Computed values

According to r²SCAN, Cs-site Ba (Ba(Cs)) in Cs2ZnPo2 [No. 15] (1 in every 12 substituted) (remark: doubtful: the moment doesn't fit the electron count, so bands are partly filled on this k-mesh) has a net magnetic moment of the simulation cell (spin only) of 0.778 Bohr magnetons and a highest spin moment of any atom of 0.194 Bohr magnetons.
At the r²SCAN+D3(BJ) level, Hf2ZrS4Se2 [No. 156] shows a lattice parameter a of 3.682 Å and a c-axis lattice parameter of 17.95 Å.
At the r²SCAN+rVV10 level, Sc-site Ti (Ti(Sc)) (site 1 of 2) in scandium(III) sulfide [No. 70] (1 in every 16 substituted) shows a computed largest spacing between adjacent energy levels near the Fermi level of 0.911 eV and a computed occupied-unoccupied gap of 0.139 eV. Experiment gives undoped Sc2S3 (Fddd) a band gap of 2.8 eV.
According to PET-OMat-S (machine-learned potential), Hg2Mo2NiIr3 [No. 107] has an average volume per atom of 15.9 Å3/atom.
At the r²SCAN level, a neutral Co-on-Mo antisite defect (Co(Mo)) in Mo2CoNi [No. 123] (relative to the pure elements, supercell of 32 atoms) shows a formation energy of 0.34 eV.
According to r²SCAN, the (101) surface of anatase TiO2 [I41/amd] (14.0 Å film) has a surface energy γ of 0.67 J/m². In the lab, TiO2 (anatase, I41/amd) shows a mean surface energy of 0.7 J/m².
According to HSE06, Ag-site Zr (Zr(Ag)) in AgCu2PS4 [No. 31] (1 in every 4 substituted) has a computed largest spacing between adjacent energy levels near the Fermi level of 0.826 eV, a computed occupied-unoccupied gap of 0.746 eV, a net magnetic moment of the simulation cell (spin only) of 1 Bohr magnetons and a highest spin moment of any atom of 0.315 Bohr magnetons.
According to TASK, Na-site Sr (Sr(Na)) in cubic NaO3Cl (1 in every 8 substituted) has a computed largest spacing between adjacent energy levels near the Fermi level of 5.333 eV and a computed occupied-unoccupied gap of 0.000 eV.
At the r²SCAN+rVV10 level, Al-site Ni (Ni(Al)) in LaGa6Al [No. 123] (1 in every 4 substituted) (remark: doubtful) shows an energy of substitution of -1.26 eV.
According to r²SCAN, VW2Fe4Ga [No. 47] (remark: doubtful) has a polycrystalline Poisson's ratio ν (Hill average) of 0.296, a polycrystalline longitudinal sound velocity of 4.491 km/s, a S-wave velocity of the polycrystalline material of 2.417 km/s and a Debye temperature from elastic constants of 339.6 K.
According to r²SCAN, the (11-20) surface of Pd2NiAu [No. 166] (4.1 Å thin film) has a net spin moment of 0.41 Bohr magnetons per atom.
At the rev-vdW-DF2 level, Zn4SbP3I4 [No. 8] shows a formation enthalpy of -0.46 eV atom⁻¹.